compound, case, functional, remark, result
reaction TeCl2⁺(g) → TeCl⁺(g) + Cl(g), -, ωB97M-V//ωB97X-D3(BJ), not checked against measurements, dissociation energy (T = 0 K) 2.58 eV
pristine Cu(111), "ordered monolayer of the phosphonic acid C18H39O3P (R-PO(OH)2 → RPO3H* + ½ H2, R = octadecyl), molecular coverage 4.55 nm⁻², 1 per periodic cell", r2SCAN+rVV10 on rev-vdW-DF2 geometries, not checked against measurements, reaction energy per molecule relative to the uncoated surface and gas-phase molecules (negative = favorable) -3.03 eV; substrate workfunction (WF) before SAM deposition 4.94 eV